DFT results

When Nb on Al's site in alpha-Al2O3 (space group R-3c) (in its lowest form at each charge) is calculated with HSE (remark: not checked against measurements), the lowest principal value of the elastic dipole (positive if it expands the crystal) (charge +2, Fermi level at the valence band top) is 9.9 eV, the middle principal value of the elastic dipole (positive if it expands the crystal) (charge +2, Fermi level at the valence band top) is 9.9 eV and the highest principal value of the elastic dipole (positive if it expands the crystal) (charge +2, Fermi level at the valence band top) is 24.8 eV.

When potassium incorporated on the gallium sublattice (K_Ga) in GaN (in its lowest form at each charge) is calculated with HSE (remark: not checked against measurements), the lowest principal value of the elastic dipole (positive if it expands the crystal) (charge -1, Fermi level at the valence band top) is 17.7 eV, the middle principal value of the elastic dipole (positive if it expands the crystal) (charge -1, Fermi level at the valence band top) is 18.3 eV and the highest principal value of the elastic dipole (positive if it expands the crystal) (charge -1, Fermi level at the valence band top) is 20.5 eV.

We ran r²SCAN on the potassium interstitial (K_i) in quartz (SiO2) (space group P3221, trigonal) (in its lowest form at each charge) (remark: a doubtful state; depends on the cell's size; not checked against measurements) and found that its lowest principal value of the elastic dipole (positive if it expands the crystal) (charge -1, Fermi level at the valence band top) is 7.2 eV, its middle principal value of the elastic dipole (positive if it expands the crystal) (charge -1, Fermi level at the valence band top) is 11.0 eV and its highest principal value of the elastic dipole (positive if it expands the crystal) (charge -1, Fermi level at the valence band top) is 20.8 eV.

When interstitial Pd in HfO2 (space group Pca21) (in the lowest form on its migration path) is calculated with r²SCAN (remark: not checked against measurements), the lowest principal value of the elastic dipole (positive if it expands the crystal) (charge 0) is 12.3 eV, the middle principal value of the elastic dipole (positive if it expands the crystal) (charge 0) is 21.2 eV and the highest principal value of the elastic dipole (positive if it expands the crystal) (charge 0) is 30.5 eV.